First-principles data

Within optB88-vdW//r²SCAN+rVV10, MoO2Cl2 adsorbed on a full inhibitor layer of tris(dimethylamino)(methyl)silane (bound by SiMe(NMe2)3 + H* → SiC5H15N2* + C2H7N; 1.4 per nm²), less one molecule per cell, on amorphous SiO2 with 4.1 OH per nm² (1.45 nm² cell) (remark: not checked against measurements; one patch of a glass that a learned potential made; the slab has a lower form) is found to have a molecular adsorption energy (negative if bound) of -0.90 eV. Within HSE06-D3(BJ)//r²SCAN+rVV10, Mo(C6H6)2 adsorbed on a full inhibitor layer of acetylacetone (enol) (bound by Hacac + OH* → C5H7O2* + H2O; 3.6 per nm²) on a-Al2O3 (7.2 OH/nm²) (1.11 nm² surface unit cell) (remark: not checked against measurements; a structure isn't fully relaxed; one patch of a glass that a learned potential made; the slab has a lower form) is found to have a molecular adsorption energy (negative if bound) of -0.70 eV. Tetrakis(ethylmethylamido)hafnium adsorbed on a full inhibitor layer of acetic acid (bound by AcOH + NH2* → C2H3O2* + NH3; 4.3 per nm²) on amorphous Si3N4 film surface with NH2 and NH site densities of 4.3 and 4.3 nm⁻², respectively (1.16 nm² surface unit cell) was studied in HSE06-D3(BJ)//r²SCAN+rVV10 (remark: not checked against measurements; crowded by its periodic images; one patch of a glass that a learned potential made; the slab has a lower form), where its molecular adsorption energy (negative if bound) equals -0.99 eV. Within rev-vdW-DF2//r²SCAN+rVV10, SiH2I2 adsorbed on a full inhibitor layer of aniline (bound by aniline → C6H6N* + ½ H2; 4.5 per nm²), less one molecule per cell, on clean (100)-oriented TiN surface (1.78 nm² surface unit cell) (remark: not checked against measurements) is found to have a molecular adsorption energy (negative if bound) of -0.69 eV. Tetrakis(dimethylamido)hafnium adsorbed on a full inhibitor layer of HCOOH (bound by HCOOH → CHO2* + ½ H2; 6.7 per nm²), less one molecule per cell, on bare copper(111) (1.48 nm² surface unit cell) was studied in rev-vdW-DF2//r²SCAN+rVV10 (remark: not checked against measurements; the inhibitors move aside, over an unknown barrier), where its molecular adsorption energy (negative if bound) equals -1.36 eV. (cyclopentadienyl)trimethoxohafnium adsorbed on a full inhibitor layer of bis(dimethylamino)dimethylsilane (bound by SiMe2(NMe2)2 + H* → SiC4H12N* + C2H7N; 1.7 per nm²), less one molecule per cell, on a-HfO2 (6.7 OH/nm²) (1.19 nm² surface unit cell) was studied in optB88-vdW//r²SCAN+rVV10 (remark: not checked against measurements; one patch of a glass that a learned potential made), where its molecular adsorption energy (negative if bound) equals -1.99 eV. MoCl5 adsorbed on a full inhibitor layer of diethyl sulfide (bound by Et2S → C2H5S* + C2H5*; 2.7 per nm²) on bare tungsten(110) (1.48 nm² surface unit cell) was studied in optB88-vdW//r²SCAN+rVV10 (remark: not checked against measurements; the inhibitors move aside, over an unknown barrier), where its molecular adsorption energy (negative if bound) equals -3.55 eV. Within r²SCAN+rVV10, bis(acetylacetonato)dicarbonylruthenium adsorbed on a full inhibitor layer of aniline (bound by aniline → C6H6N* + ½ H2; 1.9 per nm²), less one molecule per cell, on bare ruthenium(0001) (1.57 nm² surface unit cell) (remark: not checked against measurements) is found to have a molecular adsorption energy (negative if bound) of -3.15 eV. Tricarbonyl(trimethylenemethane)ruthenium adsorbed on a full inhibitor layer of bis(dimethylamino)dimethylsilane (bound by SiMe2(NMe2)2 + H* → SiC4H12N* + C2H7N; 2.0 per nm²) on a-TiO2 (4.1 OH/nm²) (1.46 nm² surface unit cell) was studied in HSE06-D3(BJ)//r²SCAN+rVV10 (remark: not checked against measurements; one patch of a glass that a learned potential made), where its molecular adsorption energy (negative if bound) equals -0.67 eV. Tricarbonyl(trimethylenemethane)ruthenium adsorbed on a full inhibitor layer of (dimethylamino)trimethylsilane (bound by SiMe3(NMe2) → SiC5H14N* + ½ H2; 2.0 per nm²), less one molecule per cell, on bare Mo(110) (1.54 nm² cell) was studied in optB88-vdW//r²SCAN+rVV10 (remark: not checked against measurements; the adsorbed molecule has taken so much charge that it has all but reacted), where its molecular adsorption energy (negative if bound) equals -4.88 eV.